Calculations on SrZnIn2 (Cmcm) with r2SCAN yield a quadrupole coupling size (Zn) of 3.52 MHz, a highest NQR line (Zn) of 0.997 MHz, a field gradient Vzz (In) of 7.69 ×10²¹ V/m², a field gradient's asymmetry (In) of 0.21, a quadrupole coupling size (In) of 143 MHz and a highest NQR line (In) of 23.8 MHz. Calculations on Rb3K3CdBr8 (R-3m) with r2SCAN+rVV10 yield a quadrupole coupling size (K) of 1.59 MHz, a highest NQR line (K) of 0.832 MHz, a field gradient Vzz (Cd) of 0.36 ×10²¹ V/m² and a field gradient's asymmetry (Cd) of 0.00. Calculations on LaTiN2 (Pmmn) with r2SCAN yield a quadrupole coupling size (Ti) of 21.8 MHz and a highest NQR line (Ti) of 4.51 MHz. Calculations on CaInAl (P-6m2) with r2SCAN yield a quadrupole coupling size (In) of 255 MHz, a highest NQR line (In) of 42.6 MHz, a field gradient Vzz (Al) of 1.95 ×10²¹ V/m², a field gradient's asymmetry (Al) of 0.00, a quadrupole coupling size (Al) of 6.93 MHz and a highest NQR line (Al) of 2.08 MHz. Calculations on Rb2ScGaBr6 (R-3) with r2SCAN+rVV10 yield a quadrupole coupling size (Sc) of 1.49 MHz, a highest NQR line (Sc) of 0.319 MHz, a field gradient Vzz (Ga) of 0.73 ×10²¹ V/m², a field gradient's asymmetry (Ga) of 0.00, a quadrupole coupling size (Ga) of 3.03 MHz and a highest NQR line (Ga) of 1.52 MHz. Calculations on AlTaCl8 (Cmcm) with r2SCAN+rVV10 yield a quadrupole coupling size (Ta) of 1891 MHz and a highest NQR line (Ta) of 395 MHz. Calculations on HfNiPdZn (I-4m2) with r2SCAN yield a quadrupole coupling size (Ni) of 16.2 MHz, a highest NQR line (Ni) of 8.10 MHz, a field gradient Vzz (Pd) of -4.91 ×10²¹ V/m², a field gradient's asymmetry (Pd) of 0.00, a quadrupole coupling size (Pd) of 78.4 MHz and a highest NQR line (Pd) of 23.5 MHz. With r2SCAN+rVV10, we obtain for C4H10N2O10Zn (C2/c) a quadrupole coupling size (Zn) of 8.88 MHz and a highest NQR line (Zn) of 2.36 MHz.